{"compound": "MgSn3PbSe5", "space_group": "Cm", "method": "DFT (PBEsol)", "energy of mixing from MgPb4Se5 and MgSn4Se5 in the C2/m structure [meV/atom]": 2.221}